r²SCAN+rVV10 predicts that Ba2SrPbTe4 (Pmma) has a magnetic moment of 0.00 μB per atom.
r²SCAN+rVV10 gives InSbSeS2 (R3m) a magnetic moment of 0.00 μB per atom.
r²SCAN+rVV10 gives YAsO3 (P4_12_12) a magnetic moment of 0.00 μB per atom.
r²SCAN+rVV10 predicts that Cs2RbBaBi4O12 (P4/mmm) has a magnetic moment of 0.00 μB per atom.
r²SCANh gives ScMg3Al5C6 (Cm) a magnetic moment of 0.00 μB per atom.
r²SCAN+rVV10 predicts that RaBa11Te4O24 (I4_1/a) has a magnetic moment of 0.00 μB per atom.
r²SCAN gives B6P (R-3m) a magnetic moment of 0.00 μB per atom.
r²SCAN gives Mo2Re2CN (P-6m2) a magnetic moment of 0.00 μB per atom.
r²SCAN predicts that MgTcGaAl3 (P6322) has a magnetic moment of 0.00 μB per atom.
r²SCAN predicts that Cs2HgCdBr6 (Fm-3m) has a magnetic moment of 0.00 μB per atom.
r²SCAN gives Cr3Co2CP (Fd-3m) a magnetic moment of 0.07 μB per atom.
r²SCAN+rVV10 predicts that K6NiC8 (I4/mmm) has a magnetic moment of 0.00 μB per atom.
r²SCAN predicts that In5Mo2S4 (R-3m) has a magnetic moment of 0.00 μB per atom.
HSE gives Hg2MoO4 (Pc) a magnetic moment of 0.00 μB per atom.
r²SCAN gives Hf4Sb3Te5 (Pmm2) a magnetic moment of 0.00 μB per atom.
rev-vdW-DF2 predicts that ZrMo2O8 (C2/m) has a magnetic moment of 0.00 μB per atom.
r²SCAN gives Fe5Te4 (P4mm) a magnetic moment of 0.00 μB per atom.
r²SCAN gives Zr6RuAl2 (P-62m) a magnetic moment of 0.00 μB per atom.
r²SCAN predicts that CoGa3 (P4_2/mnm) has a magnetic moment of 0.00 μB per atom.
r²SCAN predicts that PdBr2 (P21/c) has a magnetic moment of 0.00 μB per atom.
r²SCAN gives BeAl4Te7 (C2) a magnetic moment of 0.00 μB per atom.
r²SCAN gives Os4Ga12Al (C2/m) a magnetic moment of 0.00 μB per atom.
r²SCAN+U predicts that CsKTi4V6O24 (R-3) has a magnetic moment of 0.00 μB per atom.
vdW-DF3-opt2 gives rhombohedral MoS2 a magnetic moment of 0.00 μB per atom.